Computed values

| Crystal | Space group | Functional | Remark | Formation energy per atom [eV per atom] | experiment |
|---|---|---|---|---|---|
| CdZnNb2S7 | C2, No. 5 | PBEsol | - | -0.61 | - |
| Co2Ti2O7 | Fdd2 | PBE+U | - | -2.40 | - |
| rock-salt aluminum phosphide | - | SCAN | - | -0.39 | AlP (F-43m): formation enthalpy -166.5 kJ/mol (single crystal, 298 K) |
| LaLuTa2O8 | C2, No. 5 | MACE-MPA-0 (machine-learned potential) | - | -3.42 | - |
| CaSrZrSnO6 | F-43m, No. 216 | SevenNet-0 (machine-learned potential) | - | -2.69 | - |
| 24R-silicon carbide | - | r2SCAN | doubtful: it includes the strain energy of another functional's geometry | -0.36 | SiC (phase not stated): formation enthalpy -65.3 kJ/mol (298 K, marked uncertain) |
| gamma''-Ni3Nb | I4/mmm, No. 139 | SevenNet-l3i5 (machine-learned potential) | - | -0.30 | Ni3Nb (δ): formation enthalpy -130 kJ/mol |
| RuMoCN | P-6m2, No. 187 | PET-OMat-S (machine-learned potential) | - | 0.24 | - |